Simulation summary

[r²SCAN] Ni-Cu compound Ni₇Cu in Fm3̄m, no. 225, on the lattice of Pd7Cu: net spin moment = 0.68 μB/atom